First-principles data

- GaAlSb2 in P-4m2, C on Sb's site, an ordered alloy: DD-RSH-CAM distance from the C atom to its nearest neighbour, Al (charge -1) 2.03 Å, displacement of the C atom from the lattice site (charge -1) 0.04 Å